DFT results

MoPd2Ti3 (#164) (8 GPa) was studied in r²SCAN, where its density of states N(E) averaged over approximately E_F ± 0.4 eV equals 0.913 states/eV per atom.